Computed values

1T-SnS$_{2}$
functional: PBE+D3
volume: 23 A^3/atom

monoclinic LiPSe$_{2}$ (space group Cc)
functional: PBE
volume: 22 A^3/atom